Computed values

At the r2SCAN meta-GGA level, a Cl1 H1 Ni1 O1(010) slab [R3m, No. 160] (6.5 Å slab) shows a net magnetization of 0.5 μB/atom. According to r2SCAN meta-GGA, the (100) surface of Ti2NiAl [I4/mmm] (6.2 Å film) has an electronic density of states near the Fermi level (within about 0.2 eV) of 1.119 states/eV per atom. At the r2SCAN+rVV10 level, a free-standing 2D crystal of ordered Zr₀.₇₅Ti₀.₂₅S₂ [R-3m, No. 166] (3 monolayers) shows an E_vac − E_CBM of 5.7 eV. According to WC, the (110) surface of SrCaSn [F-43m] (16.3 Å film) (remark: doubtful: it includes the strain energy of another functional's geometry) has a surface energy of 0.6 J m⁻². According to HSE06 hybrid DFT, the (11-20) surface of Nb4B2SnAs [P-6m2] (6.6 Å film) has an electronic density of states near the Fermi level (within about 0.2 eV) of 0.394 states/eV per atom. At the DFT (PBEsol) level, As2 Ba2 Mn2 O1 [C2/m, No. 12] shows a largest on-site spin moment of 3.173 Bohr magnetons. According to HSE12s, the Br_{Te} defect in La2 N1 Te1 [Cccm, No. 66] (sublattice concentration 1/8) has an electronic density of states near the Fermi level (within about 0.4 eV) of 0.463 states/eV per atom. According to HSE06 hybrid DFT, a Mg1 O8 Ti4(001) slab [F-43m, No. 216] (4.2 Å slab) (remark: doubtful: it includes the strain energy of another functional's geometry) has a surface energy of 0.7 J m⁻². According to r2SCAN meta-GGA, the neutral Teᵢ defect in ordered Hg₀.₅Zn₀.₅Te [C222, No. 21] (24-atom cell, chemical potentials of the pure elements) (remark: doubtful: the cell may not be fully relaxed) has an E_form of 2.1 eV. At the DFT (PBEsol) level, the neutral V_{Ir} defect in B4 Ir4 La1 [P4₂/n, No. 86] (36-atom cell, chemical potentials of the pure elements) shows an E_form of 2.6 eV. According to r2SCAN+rVV10, the Fe_{Mo} defect (site 2 of 3) in ordered W₀.₂₅Mo₀.₇₅S₀.₅Se₁.₅ [Pmm2, No. 25] (sublattice concentration 1/6) has a total magnetic moment per cell of 2 Bohr magnetons and a largest on-site spin moment of 2.600 Bohr magnetons. According to DFT (PBEsol), the Au_{Pt} defect (next to 2 Ag and 10 Pt) in Ag3 Pt13 [P-6m2, No. 187] (sublattice concentration 1/26) has a unit-cell edge length a of 5.548 Å, a lattice parameter c of 9.214 Å, an average bond length at the dopant site (12 nearest neighbors) of 2.800 Å and a volume change per atom of 0.411 %. At the HSE06 hybrid DFT level, a lanthanum fluoride sulfide(11-20) slab [P-6m2, No. 187] (4.1 Å slab) shows a calculated E_gap of 2.7 eV. In experiments on bulk LaSF (tetragonal, PbFCl type, P4/nmm), the optical gap is 3.0 eV (diffuse reflectance). At the DFT (PBEsol) level, the neutral V_{Hg} defect (site 2 of 2) in Cd1 Hg2 Te6 Zn3 [Cm, No. 8] (36-atom cell, chemical potentials of the pure elements) shows an E_form of 1.7 eV. According to DFT (PBEsol), Hf2 Ni2 Zn3 [C2/m, No. 12] has a formation enthalpy of -0.4 eV per atom. According to HISS, Mo11 W1 [Immm, No. 71] has an electronic density of states near the Fermi level (within about 0.4 eV) of 0.392 states/eV per atom. According to r2SCAN meta-GGA, Ta3MoSi2 [Fmm2] has a cell volume per atom of 16 Å^3/atom. At the r2SCAN+D3(BJ) level, the Ge_{Al} defect in Al1 F6 Fr2 Tl1 [Fm-3m, No. 225] (with 14.3% germanium) shows a total magnetic moment per cell of 1 Bohr magnetons and a largest on-site spin moment of 0.285 Bohr magnetons. According to PET-OMAD-S (machine-learned potential), Au1 Ca2 Mg1 [P4/mmm, No. 123] has a C44 of 26.79 GPa, a ν_VRH of 0.287, a longitudinal sound velocity v_l (polycrystalline) of 3.497 km/s, a polycrystalline transverse sound velocity of 1.911 km/s and a Debye temperature from elastic constants of 213.8 K. At the HSE12s level, Ni1 Ru1 Si2 Sr1 [I-4m2, No. 119] shows an electronic density of states near the Fermi level (within about 0.4 eV) of 0.263 states/eV per atom. According to DFT (PBEsol), the Ge_{In} defect in chalcopyrite silver indium diselenide [I-42d, No. 122] (sublattice concentration 1/8) has a calculated E_LUMO − E_HOMO of 0.000 eV. At the r2SCAN meta-GGA level, a neutral Sr vacancy in SrMg3Cu [P21/m] (60-atom cell) shows an electronic density of states near the Fermi level (within about 0.4 eV) of 0.512 states/eV per atom. At the HSE06 hybrid DFT level, Ir1 Ru5 Ti8 [P1, No. 1] (remark: doubtful: the average over energy may be far from the value at the Fermi level itself, and can even change the other way) shows an electronic density of states near the Fermi level (within about 0.4 eV) of 0.520 states/eV per atom. According to HSE06 hybrid DFT, a B1 Ga1 N2(11-20) slab [P3m1, No. 156] (7.2 Å slab) has a calculated E_gap of 3.3 eV.